Simulation summary

[DFT (PBEsol)] Pt2Co3Fe3 (#25), 1/1 SL: net magnetization = 1.66 μB per atom
[r2SCAN meta-GGA] Ga2Mn2Se5, two-dimensional crystal, bilayer, parallel stacking, Se above subsurface Se: net magnetization = 1.11 μB per atom
[DFT-LDA] hexagonal close-packed Ni: net magnetization = 0.60 μB per atom; vs lab value: Ni (Fm-3m): saturation moment per atom 0.616 μB (extrapolated to 0 K)
[DFT-LDA] ZnCo2Mn2Hf (#44), 1/1 SL (remark: not the ground state): net magnetization = 0.42 μB per atom